First-principles data

RPBE run on single ruthenium atom on the (0001) face of cobalt finished: nearest-neighbor Co distance at the saddle point of the minimum-barrier hop = 2.31 Å, adatom height at the transition state of the easiest hop, relative to the clean surface's outermost atom = 1.83 Å, Bader charge at the transition state of the lowest-barrier hop = -0.12 e, magnitude of the Hirshfeld atomic spin population N↑ − N↓ of the adatom at the easiest hop's saddle point = 2.08 μ_B